Simulation summary

- copper aluminum oxide (CuAlO₂) (space group C2): PBEsol density 4.665 g/cm3, average nearest-neighbor distance ⟨dNN⟩ 1.836 Å, cell parameter a 6.386 Å, unit cell dimension b 8.545 Å, lattice constant c 4.364 Å, angle β between the conventional lattice vectors a and c 132.9 ° [experiment: CuAlO2 (delafossite, R-3m): density = 5.06 g/cm³]
- potassium barium lead telluride (K₂BaPb₂Te₄) (space group C2/m): PBEsol density 5.511 g/cm3, average nearest-neighbor distance ⟨dNN⟩ 3.154 Å, cell parameter a 19.00 Å, unit cell dimension b 4.540 Å, lattice constant c 9.059 Å, angle β between the conventional lattice vectors a and c 118.4 °
- hafnium niobium fluoride (HfNbF₆) (space group P4/mmm), P4/mmm-ordered, unlike-pair fraction 67%: r²SCAN density 4.518 g/cm3, average nearest-neighbor distance ⟨dNN⟩ 2.019 Å
- AlB₄As₅ (space group Imm2): r²SCAN density 4.807 g/cm3, average nearest-neighbor distance ⟨dNN⟩ 2.116 Å, cell parameter a 3.488 Å, unit cell dimension b 17.66 Å, lattice constant c 4.988 Å, average distance from the As site to the atoms in its nearest-neighbour shell 2.107 Å
- indium aluminum phosphide (In₆AlP₇) (space group R3m): r²SCAN density 4.436 g/cm3, average nearest-neighbor distance ⟨dNN⟩ 2.511 Å, cell parameter a 4.131 Å, lattice constant c 70.90 Å, average P-site bond length (4 nearest neighbors) 2.531 Å
- Pb2Ge3C (space group Cm): r²SCAN density 7.423 g/cm3, average nearest-neighbor distance ⟨dNN⟩ 2.270 Å, cell parameter a 13.44 Å, unit cell dimension b 4.048 Å, lattice constant c 5.848 Å, angle β between the conventional lattice vectors a and c 115.0 °
- titanium tantalum oxide (TiTaO₄) (space group I4̄m2): r²SCAN density 6.457 g/cm3, average nearest-neighbor distance ⟨dNN⟩ 1.992 Å, cell parameter a 3.911 Å, lattice constant c 9.846 Å, average Ta-site bond length (6 nearest neighbors) 1.990 Å
- Co-Ag-Ru compound Co₂Ag₂Ru₃ (space group Cm): PBEsol density 11.18 g/cm3, average nearest-neighbor distance ⟨dNN⟩ 2.523 Å, cell parameter a 9.272 Å, unit cell dimension b 2.661 Å, lattice constant c 7.667 Å, angle β between the conventional lattice vectors a and c 90.88 °
- P (space group Cmme): rev-vdW-DF2 density 2.806 g/cm3, average nearest-neighbor distance ⟨dNN⟩ 2.186 Å, cell parameter a 3.253 Å, unit cell dimension b 5.618 Å, lattice constant c 4.011 Å, average distance from the P site to the atoms in its nearest-neighbour shell 2.186 Å [experiment: P (molecular P4): density = 1.82 g/cm³]
- CrPS3 (space group C2/m): rev-vdW-DF2 density 3.216 g/cm3, average nearest-neighbor distance ⟨dNN⟩ 2.173 Å, cell parameter a 5.914 Å, unit cell dimension b 10.22 Å, lattice constant c 6.429 Å, angle β between the conventional lattice vectors a and c 107.9 °
- GaB₃N₂As₂ (space group P6̄m2): rev-vdW-DF2 density 3.386 g/cm3, average nearest-neighbor distance ⟨dNN⟩ 1.955 Å, cell parameter a 3.386 Å, lattice constant c 13.83 Å, average Ga-site bond length (5 nearest neighbors) 2.526 Å
- CoAg6Al (space group P4/mmm): r²SCAN (remark: not the ground state) density 9.271 g/cm3, average nearest-neighbor distance ⟨dNN⟩ 2.825 Å, cell parameter a 4.103 Å, lattice constant c 7.800 Å, average Ag-site bond length (12 nearest neighbors) 2.854 Å
- Nb-Ir-Al compound NbIr₃Al₂ (space group P4/mmm): r²SCAN density 14.07 g/cm3, average nearest-neighbor distance ⟨dNN⟩ 2.615 Å, cell parameter a 2.919 Å, lattice constant c 10.03 Å, average Nb-site bond length (12 nearest neighbors) 2.852 Å
- LiBGeS₄ (space group I4̄), I4̄-ordered, unlike-pair fraction 78%: r²SCAN density 2.782 g/cm3, average nearest-neighbor distance ⟨dNN⟩ 2.036 Å, cell parameter a 5.463 Å, lattice constant c 26.23 Å
- Mn-Co-Pt compound Mn₄Co₃Pt (space group P4/mmm): PBEsol density 10.27 g/cm3, average nearest-neighbor distance ⟨dNN⟩ 2.473 Å, cell parameter a 2.866 Å, lattice constant c 11.65 Å, average Pt-site bond length (8 nearest neighbors) 2.631 Å
- copper aluminum selenide (CuAl₅Se₈) (space group F4̄3m): PBEsol density 4.747 g/cm3, average nearest-neighbor distance ⟨dNN⟩ 2.434 Å, cell parameter a 10.51 Å, average distance from the Al site to the atoms in its nearest-neighbour shell 2.540 Å
- manganese aluminum boride (Mn₃Al₂B₂) (space group Cmmm), opposite spins on successive (100) layers: PBEsol density 5.805 g/cm3, average nearest-neighbor distance ⟨dNN⟩ 2.108 Å
- TiPt2Se5Te (space group P3m1): rVV10 density 7.619 g/cm3, average nearest-neighbor distance ⟨dNN⟩ 2.598 Å, cell parameter a 3.787 Å, lattice constant c 16.86 Å, average Ti-site bond length (6 nearest neighbors) 2.712 Å
- LaCoSn4 (space group Cmcm): r²SCAN density 7.876 g/cm3, average nearest-neighbor distance ⟨dNN⟩ 2.795 Å, cell parameter a 4.432 Å, unit cell dimension b 18.27 Å, lattice constant c 7.007 Å, average distance from the Sn site to the atoms in its nearest-neighbour shell 3.103 Å
- Pb₄Se₃Te (space group R3m): r²SCAN density 6.210 g/cm3, average nearest-neighbor distance ⟨dNN⟩ 2.894 Å, cell parameter a 4.248 Å, lattice constant c 61.25 Å, average Pb-site bond length (4 nearest neighbors) 3.063 Å
- MnSiN₂ (space group P6₃/mmc): r²SCAN (remark: not the ground state) density 4.576 g/cm3, average nearest-neighbor distance ⟨dNN⟩ 1.805 Å, cell parameter a 2.880 Å, lattice constant c 11.22 Å, average Si-site bond length (2 nearest neighbors) 1.750 Å [experiment: MnSiN2 (β-NaFeO2 type, Pna21): density = 4.22 g/cm³ (directly measured, not X-ray)]
- Cs2SnBr4I2 (space group I4/mmm): r²SCAN density 4.406 g/cm3, average nearest-neighbor distance ⟨dNN⟩ 2.988 Å, cell parameter a 8.087 Å, lattice constant c 11.04 Å, average distance from the Br site to the atoms in its nearest-neighbour shell 2.647 Å
- ZrTe₃Se (space group Ama2): r²SCAN density 5.962 g/cm3, average nearest-neighbor distance ⟨dNN⟩ 2.799 Å, cell parameter a 7.308 Å, unit cell dimension b 9.395 Å, lattice constant c 8.974 Å, average Zr-site bond length (8 nearest neighbors) 2.953 Å
- MnVCl4I2 (space group C2/m): r2SCAN+rVV10 density 3.693 g/cm3, average nearest-neighbor distance ⟨dNN⟩ 2.468 Å, cell parameter a 6.704 Å, unit cell dimension b 10.87 Å, lattice constant c 6.193 Å, angle β between the conventional lattice vectors a and c 92.39 °